Calculated properties

formula & system & method & remark & estimated residual outward kinetic energy of HfCl(OH)$_{4}$ after escape, for a recoil energy of 15.53 eV [eV] & estimated residual outward kinetic energy of HfCl(OH)$_{4}$ after escape, for a recoil energy of 17.67 eV [eV] & estimated residual outward kinetic energy of HfCl(OH)$_{4}$ after escape, for a recoil energy of 29.45 eV [eV] \\
\hline
amorphous HfO$_{2}$ surface with 6.7 nm⁻² OH, modified by OH→Cl replacement at 0.8 nm⁻² & recoil ejection of HfCl from the surface, recoil group: whole HfCl, direction: outward normal, Hf-O bonds to surface: 6, depth of group's Hf below highest atom: 2.19 Å, cell: 1.19 nm², temperature: 0 K & r²SCAN molecular dynamics & not checked against measurements; a learned potential made the glass & 0.47 & 2.59 & 13.14 \\